Computed values

1. KNbN2 in P212121: r²SCAN net moment 0.00 μB/atom
2. LiBiSe2 in Fd-3m: r²SCAN net moment 0.00 μB/atom
3. TiO2 in Imma: r²SCAN+U density 2.63 g/cm³, energy above competing phases 77 meV/atom; vs measured: TiO2 (rutile, P42/mnm): density = 4260 kg/m³ (298 K)
4. Lu6MgPt7 in R-3, (01-12) surface: r²SCAN surface energy 1.38 J/m2
5. hexagonal ZrGe<sub>2</sub> (zirconium digermanide) in P6<sub>2</sub>22, hexagonal, (10-11) surface plane: r²SCAN surface energy 1.06 J/m2
6. tetragonal Sc<sub>2</sub>Mg<sub>2</sub>Pt<sub>3</sub> in I4/mmm, tetragonal, (001) surface plane, slab: large: r²SCAN adsorption energy of CO by r2SCAN -1.20 eV
7. orthorhombic HfTi<sub>3</sub>Sn<sub>8</sub>O<sub>16</sub> in C222, orthorhombic: r²SCAN energy of formation -2.24 eV/atom
8. trigonal MgV<sub>2</sub>O<sub>6</sub> (magnesium metavanadate) in P-31m, trigonal: DD-RSH-CAM computed excess of the least direct gap over the band gap by DD-RSH-CAM 0.06 eV
9. tetragonal NaPd<sub>2</sub>Si<sub>2</sub> in I4/mmm, tetragonal: r²SCAN computed band gap 0.00 eV
10. Sn5GeO12 in Pmmm, neutral O vacancy: r²SCAN+rVV10 change of the net moment by a vacancy 0.00 μB
11. TaMo3N6 in P63/mcm, (11-20) surface: r²SCAN work function 4.09 eV
12. orthorhombic Na<sub>2</sub>Ca(O<sub>2</sub>)<sub>2</sub> in Fddd, orthorhombic: HSE06 computed least direct gap 4.06 eV, density 2.45 g/cm³, energy above competing phases 42 meV/atom
13. tetragonal AgAlSiTe<sub>4</sub> in I-4, tetragonal: r²SCAN+rVV10 shear modulus 15 GPa, Young's modulus 40 GPa
14. tetragonal TaNbC<sub>2</sub> in P4/nmm, tetragonal: PBEsol volume 11.0 Å³/atom
15. tetragonal Sm<sub>5</sub>Pt<sub>2</sub>Sb in I4/mcm, tetragonal, (112) surface plane: r²SCAN surface energy 1.04 J/m2
16. CdZn2F6 in Pnma, (301) surface: r²SCAN surface energy 0.59 J/m2